Simulation summary

According to r²SCAN, orthorhombic Ga$_8$Ir$_3$Tb$_3$ (Immm) (remark: 4f levels left out) has a computed band gap of 0.00 eV.
According to HSE, tetragonal MgCu$_2$SiSe$_4$ (I-42m) has a computed band gap of 2.01 eV.
According to HSE, TiNb2O6 (P321) has a computed band gap of 0.16 eV.
According to HSE06+D3, orthorhombic GeSbSe (Pnna) has a computed band gap of 1.46 eV.